When delafossite CoPdO2 (No. 166) is calculated with DFT (r2SCAN) (remark: doubtful), the density of states N(E) averaged over approximately EF ± 0.2 eV is 0.119 states/eV per atom.
When V2CP MAX phase(11-20) (No. 194) (4.6-Å-thick slab) is calculated with WC, the density of states N(E) averaged over approximately EF ± 0.2 eV is 0.811 states/eV per atom.
We ran DFT-PBE on a film, in (11-20) orientation, of molybdenum carbide MoC (roughly 7 Å in thickness, outermost C sites occupied by Ge) and found that its density of states N(E) averaged over approximately EF ± 0.2 eV is 0.636 states/eV per atom.
When the (100) surface of Hf2Al3 intermetallic (No. 43) (9.5-Å-thick slab) is calculated with r²SCAN+rVV10, the density of states N(E) averaged over approximately EF ± 0.2 eV is 0.644 states/eV per atom.
When fct PtFe(101) (10.9-Å-thick slab) is calculated with DFT-PBEsol, the density of states N(E) averaged over approximately EF ± 0.2 eV is 0.846 states/eV per atom, the spin polarisation in the vicinity of the Fermi level is -50.53 % and the highest spin magnetic moment among all atomic sites is 2.961 μB.
When the (10-10) surface of tantalum niobium carbide Ta2NbC3 (No. 164) (8.2-Å-thick slab) is calculated with DFT (LDA), the density of states N(E) averaged over approximately EF ± 0.2 eV is 0.381 states/eV per atom.
We ran DFT-PBEsol on A7 Sb (remark: doubtful) and found that its density of states N(E) averaged over approximately EF ± 0.2 eV is 0.064 states/eV per atom.
When anti-CdI2-type Ag2F(11-20) (7.6-Å-thick slab) is calculated with r²SCAN+SOC, the density of states N(E) averaged over approximately EF ± 0.2 eV is 0.114 states/eV per atom.
When a film, in (110) orientation, of Hf2PtCu intermetallic (ca. 9 Å thick) is calculated with DFT-PBEsol, the density of states N(E) averaged over approximately EF ± 0.2 eV is 0.944 states/eV per atom.
When the (110) surface of AuLiGa intermetallic (No. 216) (14.9-Å-thick slab) is calculated with RPBE+D3, the density of states N(E) averaged over approximately EF ± 0.2 eV is 0.425 states/eV per atom.
We ran DFT-PBE on the (010) surface of RuCo5Ni intermetallic (No. 8) (3.8-Å-thick slab) and found that its density of states N(E) averaged over approximately EF ± 0.2 eV is 1.567 states/eV per atom, its spin polarisation in the vicinity of the Fermi level is -61.22 % and its highest spin magnetic moment among all atomic sites is 1.963 μB.
We ran vdW-DF-C09 on a nanosheet of 3R-Nb2CS2 (N = 2 layers) and found that its density of states N(E) averaged over approximately EF ± 0.2 eV is 0.305 states/eV per atom.
When D022 Al3Ta(100) (No. 139) (11.5-Å-thick slab) is calculated with DFT (LDA), the density of states N(E) averaged over approximately EF ± 0.2 eV is 0.403 states/eV per atom.
We ran optB86b-vdW on a sheet of ZrSeTe (P3m1) (3 layers) and found that its density of states N(E) averaged over approximately EF ± 0.2 eV is 0.254 states/eV per atom.
When the (0001) surface of rhombohedral Bi (R-3m) (15.5 Å film) is calculated with WC (remark: doubtful), the density of states N(E) averaged over approximately EF ± 0.2 eV is 0.141 states/eV per atom.
We ran DFT-PBEsol on the (11-20) surface of cobalt nickel arsenide CoNiAs2 (No. 164) (7.2-Å-thick slab) and found that its density of states N(E) averaged over approximately EF ± 0.2 eV is 0.629 states/eV per atom.